r2SCAN on HSE06 geometries predicts that Ga on Al's site next to Ga on Al's site in α-Al2O3 (space group R-3c) (charge +1, spin 1/2, about C1 symmetry, nucleus: Al with 6 O at 1.85 to 1.97 Å, 3.31 Å from the atom with the most spin) has a Voronoi atomic spin population ρ of -0.001 electrons.
r2SCAN+rVV10 gives a single He atom on a pristine freestanding 1H-MoTe2 monolayer (in the physisorbed state) a perpendicular distance to the sheet mid-plane of 5.52 Å, an atoms-in-molecules (Bader) charge of the helium atom of 0.00 e, a distance d(He–Te) from the guest He to the sheet's closest Te of 4.23 Å, a maximum displacement d_max of any atom in the sheet of 0.00 Å and a total magnetic moment μ_tot (spin contribution) of 0.00 Bohr magnetons.
DFT-r2SCAN predicts that a Ga atom (bonded to 4 O; 4.00 Å from the defect) at interstitial H (charge -1; as H on metal; nearest metals In at 1.9 Å, In at 2.1 Å, Ga at 2.8 Å, In at 3.0 Å and Ga at 3.0 Å) in a-In–Ga–Zn–O with cation ratio In:Ga:Zn = 1:4:1 (remark: such values missed their lab check; a learned potential made the glass; usually not the lowest form at this charge) has a ⁷¹Ga QCC (C_Q) of 14.6 MHz and an electric field gradient asymmetry parameter of 0.39.
ωB97M-V//ωB97X-D3(BJ) gives the gas-phase dissociative electron attachment e⁻ + SbCl2(OSiMe3) → SbCl(OSiMe3)⁻ + Cl (remark: not checked against measurements) a 0 K thermochemical limit for the reaction of 1.96 eV.
TASK gives a missing oxygen atom with 2 added hydrogen atoms near the monolayer-WSe2/amorphous-Al2O3 interface (1.7 Å deep in a-Al2O3, measured from interface 1) (remark: one site in one model; a metastable level in HSE06; includes a wider rearrangement of the stack; the same calculation in HSE06 missed its lab check) an E(+2/+1) − Ev, 1L-WSe2 of 1.44 eV.
RPBE//rev-vdW-DF2 predicts that H2* → 2 H* on CO-precovered Ru(0001) (5.9 CO/nm²) (simulation cell of 1.02 nm² in the surface plane) has an ETS − EIS, with the adsorbed reactant as initial state of 0.06 eV, a reverse activation energy relative to the separately adsorbed products of 0.65 eV, a transition-state energy relative to the gas-phase reactant of -0.03 eV and a change in transition-state energy from the clean surface, with both energies relative to the gas of 0.22 eV.
harmonic transition-state theory on optB88-vdW//rev-vdW-DF2 gives the reaction Ir(Me-amd)(CO)* → Ir(Me-amd)* + CO* on Si-terminated IrSi(011) (axes b < a < c) precovered with 15.3 Si per nm² (1.57 nm² cell, Me-amd: N,N'-dimethylacetamidinate) (remark: the same calculation in rev-vdW-DF2 missed its lab check on clean surfaces' barriers; the surface itself rearranges; the layer is metastable) a lg(k_fwd/s⁻¹) at 200 °C of 4.6, a lg(k_fwd/s⁻¹) at 300 °C of 6.2 and a lg(k_fwd/s⁻¹) at 400 °C of 7.4.
DFT-r2SCAN predicts that the recoil ejection of F from the surface of clean Ge(100)-p(2×2) (buckled dimers) + 1.6 HF/nm² (1.28 nm² slab at 0 K, outermost F launched along the outward normal, 1 bond to substrate Ge) (remark: Bader's method divides the host's own bonds unreliably) has a mean Bader charge on the bonded Ge neighbors before the kick of 0.63 e.
a mean-field microkinetic model on optB88-vdW//rev-vdW-DF2 (worse than guessing on published processes) gives thermal ALD of HfSi on Si-terminated HfSi(210) (axes b < c < a) from Hf(CH3)2Cp2, then SiH3N(CH3)2 (doses: 10 Pa for 2 s then 100 Pa for 10 s, with 5 s purges) (remark: this model missed its lab check; the model has no sink for the precursor's carbon, so any that stays limits growth; no growth of HfSi, with solid Si3N4 favoured; that may be false, as this functional puts deposition too far uphill) a net growth per cycle (GPC) of Hf at 100 °C of 0.00 atoms/nm² and a net growth per cycle (GPC) of Si at 100 °C of 0.00 atoms/nm².
r2SCAN+rVV10 predicts that one Ar atom in amorphous Na2Si2O5 (at one cell's lowest site, centred 2.26 Å from the nearest atom of the undisturbed glass, closest contact Ar to Na 2.73 Å) (remark: not checked against measurements; a learned potential made the glass; bonds of the glass change) has a ΔE_sol (free gas → dissolved state, negative if exothermic) of 0.03 eV and a zero-point correction to the dissolution energy of 0.02 eV.
PBEsol + dilute-defect thermodynamics predicts that Al6Re (space group Cmcm) (0.2 at.% excess Re) (remark: the same calculation in r2SCAN missed its lab check on diffusion in compounds) has an effective diffusion activation energy, Al vacancy mechanism, c direction, 300 °C, including vacancy formation and migration of 1.42 eV and an Ea,eff for Al_i-mediated diffusion along [001] at 300 °C (formation + migration) of 2.01 eV.
harmonic transition-state theory on r2SCAN+rVV10//rev-vdW-DF2 predicts that dissociation of adsorbed Mo(cyclo[CCHCHCHCHCH])(C6H6) into Mo(C6H6)* and cyclo[CCHCHCHCHCH]* on Mo(111) (remark: the same calculation in rev-vdW-DF2 missed its lab check on barriers; an adsorbate's ring lies on the surface, and has nearly left its metal) has a lg(k_fwd/s⁻¹) at 200 °C of 12.0, a lg(k_fwd/s⁻¹) at 300 °C of 12.0 and a lg(k_fwd/s⁻¹) at 400 °C of 12.1.
DFT-HSE06 predicts that substitutional hydrogen on an oxygen site, H_O, in amorphous indium gallium magnesium oxide (In:Ga:Mg = 1:1:1) (average over sites) (remark: a learned potential made the glass; not checked against measurements) has a lowest Eb, metal-bound H → OH, single hop, charge +1 of 1.12 eV and an easiest single-hop barrier for hydrogen migration among the metal cations, charge state +1 of 1.71 eV.
r2SCAN+rVV10 gives the reaction N-H* + Cu(dmap)2 → N-Cu(dmap)* + Hdmap (first ligand exchange; dmap = 1-dimethylamino-2-propoxo) on β-Si3N4(0001) with 6.0 NH2 and 6.0 NH per nm² (1.50 nm² cell) (remark: not checked against measurements) a reactant adsorption energy (negative if bound) of -0.93 eV, an E(separated products) − E(separated reactants) of 0.56 eV, a reaction energy from separated reactants to separated products, best site found of 0.07 eV, a reaction energy ΔE, separated reactants → adsorbed products (before desorption) of -0.02 eV and a desorption energy E_des (gaseous product) of 0.57 eV.
HSE06 ΔSCF on r2SCAN geometries gives a Ga atom (neighbours O at 1.84, 1.85, 1.88, 1.95 and 2.07 Å; nearest metal Ga at 2.84 Å) in amorphous In-Ga oxide (In:Ga = 1:2) (defect-free, quenched sample 4) (remark: not checked against measurements; a learned potential made the glass) a Ga 2p chemical shift in binding energy, referenced to the average of all Ga sites in the defect-free film of -0.20 eV.
DFT-r2SCAN gives an N vacancy near the interface of SiO2 on Si3N4 (model 2) (4.9 Å into the amorphous Si3N4 from interface 2, at a site bonded to 3 Si) (remark: one site in one model; the carrier is trapped on other atoms nearby; its rebonding leaves an atom further out short of a bond; not converged with the cell's size; the same calculation in HSE06 missed its lab check) an effective Hubbard correlation energy U of the defect at charge +1 of 1.45 eV.
rev-vdW-DF2 gives Cu(acac)2 adsorbed on Al-terminated θ-CuAl2(001) precovered with 1.6 CH3CH(CH2)CH3 per nm² (1.83 nm² cell, acac: acetylacetonate) (remark: the surface itself rearranges; a bond is so stretched that an adsorbate may be little more than its pieces; the layer rearranges into a lower form than its reference; an adsorbed state may be short-lived; it may split as it lands) a Bader net charge Q_ads of -3.64 e.
DFT-PBEsol predicts that a lone Sb adatom at a step of Al(100) whose edge runs along a close-packed row has an energy change for attachment to the step from the lower terrace, relative to the terrace site of -0.063 eV.
r2SCAN+rVV10 gives (001)-oriented polar orthorhombic Hf0.5Zr0.5O2 (space group Pca2_1) between short-circuited (110)-oriented molybdenum electrodes (8 cation planes thick, ordered alloy, bcc Mo strained to fit the film, abrupt single-domain model, polarization counted from cubic fluorite, polarized from bottom to top, with one added H atom in the top electrode, one per 79 Å², neutral cell, planes counted from the interface that the polarization points away from) (remark: not checked against measurements) a defect-induced band-edge shift in cation plane 1 (referenced to EF) of 0.00 eV, a defect-induced band-edge shift in cation plane 2 (referenced to EF) of 0.00 eV, a defect-induced band-edge shift in cation plane 3 (referenced to EF) of 0.01 eV, a defect-induced band-edge shift in cation plane 4 (referenced to EF) of 0.01 eV, a defect-induced band-edge shift in cation plane 5 (referenced to EF) of 0.01 eV and a defect-induced band-edge shift in cation plane 6 (referenced to EF) of 0.00 eV.
r2SCAN ΔSCF on r2SCAN+rVV10 geometries gives a C atom (bonded to O and 2 C, and to Co of the surface) of intact adsorbed acetone on clean (0001) surface of cobalt (adsorption density 1.19 nm⁻²) (remark: not checked against measurements) a core-level C 1s binding-energy shift (relative to C bonded to O and 2 C in gaseous acetone, after adding the adsorbate-free surface's work function) of -3.74 eV, an initial-state part of the C 1s shift (relative to C bonded to O and 2 C in gaseous acetone, after adding the adsorbate-free surface's work function) of 0.88 eV and a final-state (screening) part of the C 1s shift (relative to C bonded to O and 2 C in gaseous acetone, after adding the adsorbate-free surface's work function) of -4.62 eV.
r2SCAN on HSE06 geometries gives the (N_i–Si_Al) defect complex in 2H-AlN (charge -1, spin 1/2, about C1 symmetry, nucleus: N with 3 Al at 1.84 to 1.95 Å and 1 Si at 1.85 Å, 1.85 Å from the atom with the most spin) (remark: this charge is never the stable one) a Voronoi atomic spin population ρ of 0.070 electrons.
optB88-vdW//rev-vdW-DF2 gives SiH4(a) → SiH3(a) + H(a) on Si-terminated t-MoSi2(112) predosed to a coverage of 9.7 F atoms/nm² (simulation cell of 1.24 nm² in the surface plane) (remark: the same calculation in rev-vdW-DF2 missed its lab check on clean surfaces' barriers; the surface itself rearranges; the barrier may be too high, as the path starts above the reactants' lowest state; the layer rearranges into a higher form than its reference, and a lower one may exist; may include a further rebuilding of the surface) an ETS − EIS, with the adsorbed reactant as initial state of 1.07 eV and a reverse activation energy relative to the separately adsorbed products of 0.94 eV.
r2SCAN+rVV10//rev-vdW-DF2 gives the reaction SiH3CH3* → CH3* + SiH3* on Ni/Si-terminated NiSi(111) precovered with 5.2 CH3 per nm² (simulation cell of 1.16 nm² in the surface plane) (remark: the same calculation in rev-vdW-DF2 missed its lab check on clean surfaces' barriers; the barrier may be too high, as the path starts above the reactants' lowest state; the layer rearranges into a higher form than its reference, and a lower one may exist) an ETS − EIS, with the adsorbed reactant as initial state of 1.54 eV, a reverse activation energy relative to the separately adsorbed products of 1.40 eV and a transition-state energy relative to the gas-phase reactant of 1.27 eV.
DFT-r2SCAN predicts that interstitial Hf at the 90° Shockley partial in Si (space group #227) (Burgers vector 1/6⟨112⟩, line along ⟨110⟩, glide plane (111), core structure: glide set, with the double-period reconstruction, one defect per 15.4 Å of line) (remark: an electronic state is unsure) has a nearest-neighbor distance of Hf in bulk, q = +1 of 2.51 Å, a q_Löwdin(Hf), bulk, defect charge +1 of 0.06 e and a m_Hirshfeld(Hf) in the bulk, q = +1 of 0.80 Bohr magnetons.
rev-vdW-DF2 predicts that a 180°-twisted heterobilayer of MgCl2 atop PtSe2 with the stacking sequence AbC AcB (registry given bottom first, anions in caps, strained to a shared lattice constant a) (remark: not checked against measurements) has an electrostatic potential difference (vacuum above minus vacuum below) of 206.2 mV, a wavenumber of the rigid-layer shear mode of 17.1 1/cm and a layer-breathing mode (LBM) frequency for rigid layers of 32.7 1/cm.
r2SCAN on HSE06 geometries predicts that the (Y_Hf–Sr_Hf) defect complex in o-HfO2 (space group #29) (charge 0, spin 1/2, about C1 symmetry, nucleus: O with 3 Hf at 2.06 to 2.22 Å and 1 O at 2.33 Å, 2.33 Å from the atom with the most spin) (remark: a lower, rearranged state exists; the electron may be partly the host's own) has a CQ(¹⁷O) of -3.47 MHz and a Voronoi atomic spin population ρ of 0.249 electrons.
LAK ΔSCF on r2SCAN geometries predicts that an In atom (with a share of the trapped electrons; neighbours O at 2.09, 2.27, 2.30, 2.46 and 2.50 Å; nearest metal In at 2.85 Å; 2.3 Å from the defect) at an O vacancy (charge 0; the missing O was bonded to 3 In and 1 Ga; nearest metals In at 1.7 Å, In at 2.3 Å, Ga at 2.5 Å, Ga at 2.8 Å and In at 2.8 Å) in amorphous In-Ga-Zn oxide (In:Ga:Zn = 2:3:1) (remark: not checked against measurements; a learned potential made the glass) has an In 3d chemical shift in binding energy, referenced to the average of all In sites in the defect-free film of -0.53 eV.
r2SCAN on PBEsol geometries gives structurally amorphous Ni72Al18C10 (melt-and-quench model, FM starting guess for the moments) (remark: some light atoms bonded to each other; this functional tends to overestimate metals' moments; a learned potential made the glass) a total DOS per atom at the Fermi energy of 0.67 states/(eV atom).
harmonic transition-state theory on RPBE//rev-vdW-DF2 predicts that decomposition of SiH2I2* to SiHI2* + H* on Ru/Si-terminated RuSi(110) in the CsCl structure type, preloaded with 14.4 Si/nm² (simulation cell of 0.97 nm² in the surface plane) (remark: the surface itself rearranges; the reactant is unbound in this method, so this means little) has a lg(k_fwd/s⁻¹) at 200 °C of 6.1, a lg(k_fwd/s⁻¹) at 300 °C of 7.2 and a lg(k_fwd/s⁻¹) at 400 °C of 8.0.
HSE06 on r2SCAN geometries predicts that an O atom (bonded to 3 In and 1 Zn; 3.52 Å from the defect) at interstitial H (charge -1; as a hydroxyl; nearest metals In at 2.4 Å, Zn at 2.5 Å, Zn at 2.5 Å, In at 2.6 Å and Zn at 3.4 Å) in amorphous InZnO_x (In/Zn = 1/2) (remark: such values missed their lab check; a learned potential made the glass; it may ionize in a larger cell; metals trap two of the electrons, and in HSE06 such forms are almost never as stable as charge +1) has a C_Q(¹⁷O) of -2.82 MHz.
r2SCAN+rVV10//rev-vdW-DF2 predicts that solid Pb(C9H10NS2)2 (C9H10NS2 has SMILES CN(Cc1ccccc1)C(=S)[S-]) (molecular solid, P2/c, 2 f.u. per primitive cell) (remark: the same calculation in rev-vdW-DF2 missed its lab check on differences between like compounds; melting and decomposition are ignored) has a base-10 logarithm of the vapor pressure in Pa at 25 °C of -17.3, a base-10 logarithm of the vapor pressure in Pa at 275 °C of -0.5, a base-10 logarithm of the vapor pressure in Pa at 325 °C of 1.1, a base-10 logarithm of the vapor pressure in Pa at 375 °C of 2.5 and a temperature giving 1 Torr saturation vapor pressure over the solid of 635 K.
DFT-r2SCAN gives an In atom (bonded to 6 O; 3.12 Å from the defect) at an O vacancy (charge 0; the missing O was bonded to 1 In and 2 Zn; nearest metals Zn at 1.6 Å, Zn at 1.6 Å, In at 1.8 Å, In at 3.1 Å and In at 3.6 Å) in amorphous InZnO_x (In/Zn = 5/1) (remark: such values missed their lab check, which had only other elements; a learned potential made the glass) a ¹¹⁵In quadrupolar coupling constant C_Q of -262 MHz and an electric field gradient asymmetry parameter of 0.59.